{"formula": "vanadium monoboride (VB)", "sg": "Pnma", "xc": "PBEsol+DMFT", "largest lasting moment of a d shell in the paramagnet [μB]": 0.117, "largest instantaneous moment of a d shell [μB]": 1.762, "mass enhancement of the quasiparticles": 1.177}
{"formula": "Mg3ZnO4", "sg": "Pmm2", "case": "+1.5% biaxial strain in the (001) plane", "xc": "DFT (r2SCAN)", "calculated band gap [eV]": 2.44}
{"formula": "Pd5Pt", "sg": "P4/mmm", "xc": "MACE-MPA-0 (machine-learned potential)", "remark": "without LO-TO splitting", "highest zone-center phonon [cm⁻¹]": 196}
{"formula": "B27 titanium monosilicide", "xc": "revTPSS", "density of states within about 0.2 eV of the Fermi level [states/eV per atom]": 0.288}
{"formula": "Co1 Fe2 Ni3", "sg": "P2/m", "xc": "PET-OMat-S (machine-learned potential)", "lowest optical phonon at the zone centre (negative if imaginary) [cm⁻¹]": 116.7}
{"formula": "Au2BrI", "sg": "P42cm", "xc": "MS2", "calculated smallest direct gap [eV]": 1.709}
{"formula": "Mo4 W5", "sg": "P-3m1", "case": "on the lattice of Ta4W5", "xc": "PET-OMat-S (machine-learned potential)", "remark": "without LO-TO splitting", "highest zone-center phonon [cm⁻¹]": 216}
{"formula": "AgGaTe2", "sg": "I-42d", "case": "-1.5% uniaxial strain along [110]", "xc": "DFT (PBEsol)", "lowest optical phonon at the zone centre (negative if imaginary) [cm⁻¹]": 30.87}